Computed values

crystal & symmetry & system & theory & remark & result \\
\hline
Ni6In2C & Fm-3m, cubic & neutral carbon-site vacancy (VC), vs. pure elements, 36 atoms/cell & r2SCAN & - & defect formation energy 0.53 eV \\
TiNbSi4 & F222, orthorhombic & (110) facet, slab thickness = 6.2 Å & r2SCAN & doubtful: it includes the strain energy of another functional's geometry & surface energy 2.51 J/m2 \\